DFT results

Crystal, Symmetry, Theory, Conduction-band effective mass [m_0]
PtSi3As2, P1, r2SCAN, 0.25
Ca3SiH2, Cmcm, r2SCAN, 0.32
Ba5Re3O15F, P6_3cm, r2SCAN, 20.00
Li2YbGeOS3, Cm, r2SCAN, 0.79
Dy(NO3)3, P2_1/c, r²SCAN+rVV10, 3.90
BiRuO5, P1, r²SCAN+rVV10, 2.60
LiSrLaTeO6, F-43m, r2SCAN, 17.00
ordered In0.5Ga1.5O3, P-1, r2SCAN, 0.25
PrNbO4, C2/c, r2SCAN, 1.30
NaLi3Pb2O6, C2/m, r2SCAN, 0.39
NiCrO4, C2/m, r²SCAN+U, 5.10
LiMgAs, F-43m, r2SCAN, 0.31
KLiBaH4, Cmcm, r2SCAN, 0.63
Sr(BF4)Br, Pmn2_1, r2SCAN, 0.54
CaAc2CoO6, P2_1/c, r²SCAN+U, 13.00
PbBi2Se4, R-3m, r²SCAN+rVV10, 0.20